Calculated properties

crystal & symmetry & system & theory & remark & result \\
\hline
ZrTiPt2Si2 & Pmc21 & (010) surface, 14.9 Å film & rev-vdW-DF2 & doubtful: it includes the strain energy of another functional's geometry & γ$_{surf}$ 2.50 J/m^2 \\
Hf2TiTe6 & C2/m & sheet, 2 layers & LDA & - & density of states within about 0.2 eV of the Fermi energy 0.348 states/eV per atom \\